Calculated properties

Compound	Space group	Theory	Elastic constant (C11) [GPa]	Elastic constant (C12) [GPa]	Elastic constant (C13) [GPa]	Elastic constant (C22) [GPa]	Elastic constant (C23) [GPa]	Elastic constant (C33) [GPa]
Y3FeAg	P2_1/m	r2SCAN	89.1	37.5	43.4	81.9	45.9	84.8